Simulation summary

compound	space group	functional	remark	formation energy per atom [eV per atom]
RuIrCo	P3m1	LAK	doubtful	-0.02
SnHgZn2Te2Se2	P1, No. 1	HSE06	-	-0.44
KAgPtF6	P312, No. 149	PET-MAD-S 1.6 (machine-learned potential)	-	-1.91
MnCoF6	R-3, No. 148	BLYP	not the ground state; doubtful: it includes the strain energy of another functional's geometry	-2.24
Ta5Hf4Ni	P4/mmm	PET-OMat-S (machine-learned potential)	-	0.11
Mo3Se2S2	C2/m, No. 12	MACE-MPA-0 (machine-learned potential)	-	-0.50
ZrNbIr10	C2/m, No. 12	PBEsol	-	-0.40
In9GaPb2	P4/mmm	BEEF-vdW	-	0.01